Calculated properties

TiPtSiGe(100) (Pmn2_1, No. 31) (3.6 Å thin film) was studied in DFT-PBEsol (remark: doubtful: it includes the strain energy of another functional's geometry), where its specific surface energy equals 1.49 J m⁻². Within DFT-PBEsol, PdSi(001) (Pmmn, No. 59) (10.0 Å thin film) is found to have a specific surface energy of 1.23 J m⁻². Within MACE-MPA-0 (machine-learned potential), Hf2Zr3N5(100) (C2/m, No. 12) (13.9 Å thin film) is found to have a specific surface energy of 2.51 J m⁻². MnP-type NiGe(100) (8.1 Å thin film) was studied in DFT-PBE, where its specific surface energy equals 1.69 J m⁻². Ca4PSbO(100) (I4mm, No. 107) (9.1 Å thin film) was studied in DFT (LDA), where its specific surface energy equals 0.99 J m⁻². PdNiGe(001) (P4/nmm, No. 129) (12.4 Å thin film) was studied in PET-MAD-S 1.6 (machine-learned potential), where its specific surface energy equals 1.17 J m⁻². The (010) surface of B3AlP2As2 (Cm) (5.1 Å film) was studied in DFT (LDA) (remark: doubtful: it includes the strain energy of another functional's geometry), where its specific surface energy equals 1.28 J m⁻². Within DFT-PBE, the (11-20) surface of EuGe2-type CaSi2 (P-3m1) (7.7 Å film) is found to have a specific surface energy of 0.82 J m⁻². The (010) surface of CoNiGeSi (Pmc21) (11.6 Å film) was studied in PET-OMat-S (machine-learned potential), where its specific surface energy equals 1.88 J m⁻². Within PBE+D3(BJ), the (111) surface of AuGa2 (Fm-3m) (14.3 Å film) (remark: doubtful: it includes the strain energy of another functional's geometry) is found to have a specific surface energy of 0.98 J m⁻². Within PET-MAD-S 1.6+D3(BJ) (machine-learned potential), NbO2(110) (I4_1/a, No. 88) (3.4 Å thin film) is found to have a specific surface energy of 1.66 J m⁻². Within DFT-PBEsol, the (10-10) surface of PtCu5 (P-3m1) (6.8 Å film) is found to have a specific surface energy of 1.84 J m⁻². Within DFT-PBE, the (10-10) surface of W2AlN (P63/mmc) (7.4 Å film) is found to have a specific surface energy of 2.50 J m⁻². Within DFT-PBEsol, the (110) surface of TiGeSi (F222) (8.4 Å film) is found to have a specific surface energy of 2.13 J m⁻². monoclinic AlNbO4(100) (C2/m, No. 12) (5.8 Å thin film) was studied in PET-OMAD-S (machine-learned potential), where its specific surface energy equals 0.68 J m⁻². Within PET-OMat-S (machine-learned potential), MoPt2-type VNi2(010) (3.6 Å thin film) is found to have a specific surface energy of 2.81 J m⁻². Within DFT (r2SCAN), Hf2Zr2CN3(11-20) (R3m, No. 160) (4.8 Å thin film) (remark: doubtful: it includes the strain energy of another functional's geometry) is found to have a specific surface energy of 3.22 J m⁻². NaTl-type LiZn(111) (10.7 Å thin film) was studied in DFT-PBE, where its specific surface energy equals 0.68 J m⁻². anti-CdI2-type Ti2O(10-10) (5.2 Å thin film) was studied in DFT-PBE, where its specific surface energy equals 2.51 J m⁻². Ga2AlNAs2(100) (I-4m2, No. 119) (5.6 Å thin film) was studied in DFT (LDA) (remark: doubtful: it includes the strain energy of another functional's geometry), where its specific surface energy equals 0.99 J m⁻². In4GaAs5(11-20) (R3m, No. 160) (4.2 Å thin film) was studied in MACE-MPA-0+D3(BJ) (machine-learned potential), where its specific surface energy equals 0.60 J m⁻². fluorite-type TiH2(110) (6.2 Å thin film) was studied in DFT (r2SCAN) (remark: doubtful: it includes the strain energy of another functional's geometry), where its specific surface energy equals 1.77 J m⁻². Within DFT (r2SCAN), HfZrO4(001) (P-42_1m, No. 113) (12.9 Å thin film) is found to have a specific surface energy of 1.89 J m⁻². Na2CdSi(110) (F-43m, No. 216) (4.9 Å thin film) was studied in DFT-PBE, where its specific surface energy equals 0.24 J m⁻². Within DFT (LDA), beta-Ge3N4(0001) (P6_3/m, No. 176) (7.7 Å thin film) is found to have a specific surface energy of 2.40 J m⁻². Within SevenNet-l3i5 (machine-learned potential), scheelite ZrGeO4(001) (7.9 Å thin film) is found to have a specific surface energy of 0.89 J m⁻². PdPtSbI(11-20) (P3m1, No. 156) (6.3 Å thin film) was studied in DFT-PBE, where its specific surface energy equals 0.32 J m⁻². cinnabar-type HgSe(10-10) (P3_121, No. 152) (9.8 Å thin film) was studied in DFT (LDA) (remark: doubtful: it includes the strain energy of another functional's geometry), where its specific surface energy equals 0.45 J m⁻². The (110) surface of Ta2O5 (Cmmm) (7.4 Å film) was studied in SevenNet-0+D3(BJ) (machine-learned potential), where its specific surface energy equals 0.76 J m⁻². Within PBE+D3(BJ), MgCd2Te3(11-20) (P3m1, No. 156) (9.3 Å thin film) (remark: doubtful: it includes the strain energy of another functional's geometry) is found to have a specific surface energy of 0.45 J m⁻². Within LAK, cubic BAs(110) (F-43m, No. 216) (8.4 Å thin film) (remark: doubtful: it includes the strain energy of another functional's geometry) is found to have a specific surface energy of 1.60 J m⁻². Within PET-OMat-S (machine-learned potential), monoclinic Cr3Se4(110) (3.5 Å thin film) is found to have a specific surface energy of 0.39 J m⁻².